Tl2MnU2Se6 (thallium manganese uranium selenide) [C2/m] by r2SCAN+rVV10 → magnetisation μ0M 0.32 T, spin polarization at the Fermi level 100 %
Co-Ir-Pt compound CoIr2Pt [P4mm] by r2SCAN meta-GGA → formation energy 0.02 eV atom⁻¹